Simulation summary

At the HSE06 with spin-orbit coupling level, InPoBr [Pmmn] shows a HSE06 band gap including spin–orbit coupling of 0.17 eV and a signed inversion gap at the HSE06 level (positive if normal, negative if inverted) of 0.41 eV.
At the the learned potential PET-OMATPES, at its own relaxed structure and not DFT's level, NbCrB<sub>4</sub> [Cmmm] shows a MLIP-relaxed volume of 8.61 Å3/atom, a MLIP formation energy (MLIP-relaxed structures) of -0.456 eV atom⁻¹ and a ML-potential decomposition energy (negative if stable, all structures relaxed with the same potential) of 110 meV/atom.